DFT results

amorphous GaZnO_x (Ga/Zn = 1/1), O atom (bonded to 2 Ga and 2 Zn at 1.88 to 2.11 Å), undefected host, quenched structure no. 3 by r2SCAN meta-GGA (remark: such values missed their lab check; a learned potential made the glass; the sign means little, as η is near 1) => nuclear quadrupole coupling constant C_Q of ¹⁷O -2.37 MHz, quadrupolar asymmetry parameter η$_{Q}$ 0.93
amorphous mixed oxide of indium, gallium and zinc in the atomic proportions 3:2:1, O atom (bonded to 3 In and 1 Zn at 2.03 to 2.21 Å), undefected host, quenched structure no. 3 by r2SCAN meta-GGA (remark: such values missed their lab check; a learned potential made the glass) => nuclear quadrupole coupling constant C_Q of ¹⁷O -2.91 MHz, quadrupolar asymmetry parameter η$_{Q}$ 0.58
amorphous mixed oxide of indium, gallium and zinc in the atomic proportions 4:1:1, O atom (bonded to 4 In; 2.88 Å from the defect) at an O vacancy holding two H (charge +2; as one H on metal and a hydroxyl; the missing O was bonded to 3 In; nearest metals In at 2.1 Å, In at 2.1 Å, In at 2.2 Å, In at 3.0 Å and In at 3.5 Å) by r2SCAN meta-GGA (remark: such values missed their lab check; a learned potential made the glass; the structure isn't a minimum in HSE06) => nuclear quadrupole coupling constant C_Q of ¹⁷O 2.01 MHz, quadrupolar asymmetry parameter η$_{Q}$ 0.76
amorphous In-Ga oxide (In:Ga = 1:5), O atom (bonded to 3 Ga; 2.58 Å from the defect) at an O vacancy holding two H (charge 0; as two H on metals; the missing O was bonded to 3 Ga; nearest metals Ga at 1.9 Å, Ga at 2.0 Å, Ga at 2.1 Å, Ga at 3.7 Å and Ga at 3.9 Å) by HSE06 on r²SCAN geometries (remark: such values missed their lab check; a learned potential made the glass; the sign means little, as η is near 1) => nuclear quadrupole coupling constant C_Q of ¹⁷O 4.13 MHz
amorphous mixed oxide of indium, gallium and zinc in the atomic proportions 2:1:3, O atom (bonded to 1 In and 2 Zn; to 2 In and 2 Zn without the defect; 3.11 Å from the defect) at an O vacancy with two H 3.6 and 3.9 Å away (charge +2; as one H on metal and a hydroxyl; the missing O was bonded to 1 In and 3 Zn; the metals nearest to the vacant site are Zn at 1.7 Å, Zn at 2.2 Å, Zn at 2.2 Å, In at 2.5 Å and Zn at 3.0 Å) by HSE06 on r²SCAN geometries (remark: such values missed their lab check; a learned potential made the glass) => nuclear quadrupole coupling constant C_Q of ¹⁷O -3.95 MHz
amorphous InGaO_x (In/Ga = 1/1), O atom (bonded to 2 In and 1 Ga; 3.04 Å from the defect) at an O vacancy holding one H (charge -1; as H on metal; the missing O was bonded to 1 In and 3 Ga; nearest metals In at 1.5 Å, Ga at 1.7 Å, Ga at 2.1 Å, Ga at 2.7 Å and Ga at 3.0 Å) by r2SCAN meta-GGA (remark: such values missed their lab check; a learned potential made the glass; metals trap two of the electrons, and in HSE06 such forms are almost never as stable as charge +1; includes a lasting rearrangement of the glass) => nuclear quadrupole coupling constant C_Q of ¹⁷O 6.03 MHz, quadrupolar asymmetry parameter η$_{Q}$ 0.41
amorphous In-Ga-Zn oxide (In:Ga:Zn = 1:1:2), O atom (bonded to 2 In and 2 Zn at 1.97 to 2.29 Å), defect-free, quenched sample 8 by HSE06 on r²SCAN geometries (remark: such values missed their lab check; a learned potential made the glass; the sign means little, as η is near 1) => nuclear quadrupole coupling constant C_Q of ¹⁷O 1.63 MHz
amorphous InGaO_x (In/Ga = 1/2), O atom (bonded to 2 In and 2 Ga at 1.86 to 2.62 Å), undefected host, quenched structure no. 3 by r2SCAN meta-GGA (remark: such values missed their lab check; a learned potential made the glass) => nuclear quadrupole coupling constant C_Q of ¹⁷O -2.73 MHz, quadrupolar asymmetry parameter η$_{Q}$ 0.39